First-principles data

At the GGA-PBEsol level, the (101) surface plane of MgTaN2 in I4_1/amd (film thickness 3.8 Å) shows a N(E) within ~0.2 eV of E_F of 0.698 states/eV per atom.
According to GAM, Ni2AuCuSn4 in P-3m1 has a N(E) within ~0.2 eV of E_F of 0.401 states/eV per atom.
At the GGA-PBEsol level, the (100) surface of IrZn8 in I4/mmm (12.2 Å film) (remark: doubtful) shows a N(E) within ~0.2 eV of E_F of 0.350 states/eV per atom.
According to MGGAC, the (10-11) surface plane of Ag6Cu in R-3 (film thickness 14.2 Å) has a N(E) within ~0.2 eV of E_F of 0.295 states/eV per atom.